Simulation summary

A neutral calcium-site vacancy (V_Ca) (13-fold site) in Ca₆AuAg (#139) (32-atom cell) was studied in DFT-HSE06, where its density of states within about 0.4 eV of the Fermi level equals 0.741 states/eV per atom. Lead incorporated on the germanium sublattice (Pb_Ge) (site 1 of 2) in La₈Ge₅Te (#82) (1 in 10) was studied in MACE-MPA-0 (machine-learned potential), where its substitution energy equals 0.7 eV. Within DFT-r2SCAN, ZrTi₂V₆Mn₃ (#71) is found to have a bulk modulus of 181 GPa. Within DFT-HSE06, Ba₃Nb₄O₁₂ (#229) (remark: doubtful) is found to have a density of states within about 0.4 eV of the Fermi level of 0.149 states/eV per atom. Ti3V3Pt2 (R32) was studied in PBEsol+DMFT, where its largest lasting moment of a d shell in the paramagnet equals 0.325 μB, its largest instantaneous moment of a d shell equals 1.968 μB and its mass enhancement of the quasiparticles equals 1.290. Mn substituting for W in scheelite SrWO4 (I41/a) (1 in 8) was studied in DFT-r2SCAN, where its net spin moment of the cell equals 1 μB and its largest spin moment on one atom equals 0.818 μB. Within DFT (LDA), a neutral scandium-site vacancy (V_Sc) in ScSnO₂ (#166) (28-atom cell) is found to have a density of states within about 0.4 eV of the Fermi level of 0.168 states/eV per atom. Within optB86b-vdW, the (100) surface plane of lithium hexafluoroplatinate(IV) (#136) (9.3 Å film) (remark: doubtful: the gap is so narrow that the bands may be crossed or inverted) is found to have a calculated band gap of 0.1 eV. The (101̄1) surface plane of Ta₆Al₇ (#166) (8.7 Å film) was studied in DFT-r2SCAN, where its calculated band gap equals 0.0 eV. The (112̄0) surface plane of PtPd (#187) (4.1 Å film) was studied in HSE12 (remark: doubtful), where its density of states within about 0.2 eV of the Fermi level equals 0.853 states/eV per atom. Na₂CdSiSe₄ (#121) was studied in DFT-r2SCAN, where its hole mass (harmonic mean over directions) equals 0.926 m_e. A neutral tellurium-site vacancy (V_Te) (site 2 of 6) in Cd₃HgZn₂Te₆ (#1) (36-atom cell) was studied in DFT-r2SCAN, where its calculated widest gap near the Fermi level equals 1.253 eV and its calculated gap between filled and empty levels equals 1.253 eV.